Computed values

r²SCAN run on Pd4Mg7La3 [No. 12] finished: imaginary dielectric function ε2 (interband only) at 3 eV = 7.6, imaginary dielectric function ε2 (interband only) at 5 eV = 4.5
r2SCAN+U run on USrRbCl6 [No. 163] finished: μ0M = 0.11 T